formula  space group  functional  shear modulus [GPa]  Young's modulus [GPa]
orthorhombic titanium tin oxide (Ti3Sn7O20)  Cmmm, no. 65  DFT (r2SCAN)  103  267
rhombohedral strontium calcium uranium oxide (SrCaU2O8)  R-3m, no. 166  DFT (r2SCAN)  61  162
trigonal manganese hafnium selenide (Mn2HfSe6)  P-3m1, no. 164  r2SCAN+rVV10  23  57
Nb7Fe6  R-3m  DFT (r2SCAN)  79  206
hexagonal erbium nickel aluminum germanide (Er3NiAl3Ge2)  P-62m, no. 189  DFT (r2SCAN)  68  167
triclinic Bi3HfGe6O18  P1, no. 1  DFT (r2SCAN)  32  81
orthorhombic Y-Cu-Sn compound YCu5Sn  Pnma, no. 62  DFT (PBEsol)  50  131
TiSi2-type titanium digermanide  -  DFT (PBEsol)  94  225
monoclinic Cu2HgGeTe2Se2  C2, no. 5  r2SCAN+rVV10  23  61
hexagonal indium zirconium nitride (InZr3N2)  P-6m2, no. 187  DFT (r2SCAN)  99  247
orthorhombic titanium niobium arsenide (TiNbAs)  Pnma, no. 62  DFT (r2SCAN)  98  248
tetragonal Ni4Cu2GeSi  P4/mmm, no. 123  DFT (r2SCAN)  82  217
monoclinic NiSn(BO3)2  P2/c, no. 13  r2SCAN+U  94  240
trigonal lithium zirconium telluride (LiZr3Te6)  P-3m1, no. 164  DFT (r2SCAN)  19  45
trigonal scandium magnesium carbide (Sc2Mg2C)  P-3m1, no. 164  DFT (r2SCAN)  37  91
trigonal Sc35FeSb18P18  P3m1, no. 156  DFT (r2SCAN)  49  123
orthorhombic zinc platinum oxide (ZnPt3O6)  Cmmm, no. 65  DFT (r2SCAN)  68  186
rhombohedral Ca3Sb2Te2S4  R-3m, no. 166  r2SCAN+rVV10  25  63
Sr3GeN3  R-3  DFT (r2SCAN)  42  105
trigonal terbium platinum silicide (Tb2Pt12Si7)  P-3, no. 147  DFT (r2SCAN)  61  166
monoclinic calcium zinc scandium selenide (Ca7ZnSc16Se32)  C2/m, no. 12  DFT (r2SCAN)  33  81
trigonal Y3P2Te  P-3m1, no. 164  DFT (r2SCAN)  55  135
monoclinic Nd-Pd-Sn compound Nd3Pd5Sn5  C2/m, no. 12  DFT (r2SCAN)  36  96
orthorhombic plutonium aluminum germanide (Pu2Al3Ge3)  Pmmm, no. 47  r2SCAN+rVV10  65  156